Simulation summary

Crystal, Symmetry, Case, Theory, Average volume per atom [Å^3/atom]
CoCu, No. 123, "(3,3) superlattice", PET-OMat-S (machine-learned potential), 11